Calculated properties

Formula  System  Theory  Mg Bader charge (ground state) [e]  q$_{Bader}$(Mg) with the core hole (hole charge included) [e]
pristine MgO (100) facet  surface Mg atom (bonded to 5 O, and to O of the adsorbate; 0.1 Å above the adsorbate-free surface's top heavy atom; one of 2 alike) beside intact adsorbed CO2, at a coverage of 0.71/nm²  r2SCAN on r2SCAN+rVV10 geometries  1.69  2.29